Calculated properties

* H-terminated Si(100)-(2×1), one H per dimer atom, etch step (*Si)2(*SiH)SiH + H2O(g) + H2O(g) → (*Si)2SiH(OH) + *SiH2 + H2O(g) (H2O breaking the Si-Si dimer bond, with a second H2O as the proton's relay), 1.18 nm² slab cell: r2SCAN+rVV10 zero-point correction to the activation barrier (from the adsorbed state) -0.01 eV, zero-point correction to the transition-state energy (relative to the separated reactants) 0.12 eV, zero-point correction to the co-adsorption energy of both molecules before reaction 0.13 eV, zero-point correction to the reaction energy (from the separated reactants to the separated products) 0.00 eV
* α-cristobalite SiO2(101) with 4.9 single silanols per nm², etch step (*O)3SiCl + HF(g) → (*O)3SiF + HCl(g) (HF replacing Cl), 1.63 nm² cell: r2SCAN+rVV10 zero-point correction to the activation barrier (from the adsorbed state) -0.07 eV, zero-point correction to the transition-state energy (relative to the separated reactants) 0.01 eV, zero-point correction to the adsorption energy before reaction 0.08 eV, zero-point correction to the reaction energy (from the separated reactants to the separated products) -0.03 eV